Calculated properties

compound, symmetry, functional, result
orthorhombic CoO2 (cobalt(IV) oxide), Pnma, r2SCAN, largest site-resolved magnetic moment 0.62 μB; magnetic polarization J 0.00 T; absolute spin polarisation at the Fermi level 0.0 %; energetic preference for ferromagnetism over the lowest-lying alternative ordering -12 meV per magnetic atom
triclinic Fe3 Li5 O10 Si2, P-1, r2SCAN+U, largest site-resolved magnetic moment 3.88 μB; magnetic polarization J 0.00 T; energetic preference for ferromagnetism over the lowest-lying alternative ordering -58.7 meV per magnetic atom
orthorhombic Cl4 Mn1 Na1, Fdd2, r2SCAN, largest site-resolved magnetic moment 3.61 μB; magnetic polarization J 0.32 T; energetic preference for ferromagnetism over the lowest-lying alternative ordering 5 meV per magnetic atom
Ca2VBr2Cl4, C2/m, PBE, largest site-resolved magnetic moment 2.45 μB; magnetic polarization J 0.12 T; energetic preference for ferromagnetism over the lowest-lying alternative ordering 0.0 meV per magnetic atom
orthorhombic Cs1 O3 Ru1, Pbcm, r2SCAN, largest site-resolved magnetic moment 0.42 μB; magnetic polarization J 0.12 T; energetic preference for ferromagnetism over the lowest-lying alternative ordering 0.0 meV per magnetic atom
orthorhombic MoI3 (molybdenum(III) iodide), Pmmn, r2SCAN+D4, largest site-resolved magnetic moment 2.07 μB; magnetic polarization J 0.00 T
tetragonal F4 K1 Rb1, P4/nbm, PBE0, largest site-resolved magnetic moment 0.48 μB; magnetic polarization J 0.21 T; energetic preference for ferromagnetism over the lowest-lying alternative ordering 0.0 meV per magnetic atom
orthorhombic Ca2 Fe1 Ga1 O5, Ima2, r2SCAN+U, largest site-resolved magnetic moment 3.88 μB; magnetic polarization J 0.00 T; energetic preference for ferromagnetism over the lowest-lying alternative ordering -215 meV per magnetic atom
tetragonal Mn1 O6 Sn2, P42/mnm, r2SCAN, largest site-resolved magnetic moment 2.55 μB; magnetic polarization J 0.35 T; energetic preference for ferromagnetism over the lowest-lying alternative ordering 1 meV per magnetic atom
orthorhombic N5 P1 U2, Cmc21, r2SCAN, largest site-resolved magnetic moment 0.92 μB; magnetic polarization J 0.24 T; energetic preference for ferromagnetism over the lowest-lying alternative ordering 1 meV per magnetic atom
hexagonal As2 Cu3 Mn3 Si1, P-62m, r2SCAN, largest site-resolved magnetic moment 3.87 μB; magnetic polarization J 0.00 T; absolute spin polarisation at the Fermi level 0.0 %; energetic preference for ferromagnetism over the lowest-lying alternative ordering -157 meV per magnetic atom
monoclinic H2 K4 Mn3 S6, C2, r2SCAN, largest site-resolved magnetic moment 4.08 μB; magnetic polarization J 0.18 T; energetic preference for ferromagnetism over the lowest-lying alternative ordering -385 meV per magnetic atom
orthorhombic Fe3 Li4 Mo1 O8, C222, r2SCAN+U, largest site-resolved magnetic moment 3.94 μB; magnetic polarization J 0.00 T; energetic preference for ferromagnetism over the lowest-lying alternative ordering -122 meV per magnetic atom
double perovskite barium magnesium rhenium oxide, -, r2SCAN, largest site-resolved magnetic moment 0.47 μB; absolute spin polarisation at the Fermi level 100 %
tetragonal Gd1 Rb1 Te4, P4/nbm, PBE, largest site-resolved magnetic moment 6.93 μB; magnetic polarization J 0.00 T; energetic preference for ferromagnetism over the lowest-lying alternative ordering -6 meV per magnetic atom
tetragonal Fe2V4O13 (iron tetrapolyvanadate), P4/m, r2SCAN, largest site-resolved magnetic moment 3.50 μB; magnetic polarization J 0.00 T; energetic preference for ferromagnetism over the lowest-lying alternative ordering -264 meV per magnetic atom